First-principles data

Q: What does PBE0 give for Br₆Cs₂CuIn (space group Fm3̄m, no. 225)?
A: The computed band gap is 1.4 eV.

Q: What does r2SCAN+rVV10 give for C₆H₈O₄Se₂ (space group P1̄, no. 2)?
A: The energy of formation is -0.4 eV per atom.

Q: What does HSE give for CdClF (space group Imma)?
A: The computed band gap is 4.3 eV.

Task: estimate the the Wannier-Mott model (on r2SCAN's masses and permittivity) result for AsBaHMg (space group Pmn2₁, no. 31).
Answer: computed binding energy of the exciton that the optical gap counts 0.08 eV

Task: estimate the r2SCAN+rVV10 result for PdSnTe (space group P213).
Answer: net moment 0.0 μB per atom

Q: What does r²SCAN give for Mo₃ReSi₈ (space group P4/mmm, no. 123)?
A: The density is 7.30 g/cm³, the energy above competing phases is 29 meV/atom, the cohesive energy is 5.57 eV/atom and the states at Fermi level is 0.22 per eV per atom.

Task: estimate the r²SCAN result for NbMn2Co4Si (space group P4/mmm).
Answer: states at Fermi level 0.26 per eV per atom

Task: estimate the r²SCAN result for CuBeInS3 (space group Cc).
Answer: energy of formation -0.8 eV per atom

Q: What does r²SCAN give for CrSe₂Tl (space group P3̄m1, no. 164)?
A: The volume is 24 Å³ per atom.

Task: estimate the r2SCAN+rVV10 result for cubic potassium hexabromoplatinate.
Answer: net moment 0.0 μB per atom

Q: What does PBEsol+U+V (U and V by linear response) give for V3O4 (space group I41md) (element: V)?
A: The largest moment of an atom by PBEsol+U+V is 1.89 μB.

Task: estimate the r²SCAN result for CdPt₃S₄ (space group Pmmm, no. 47).
Answer: volume 21 Å³ per atom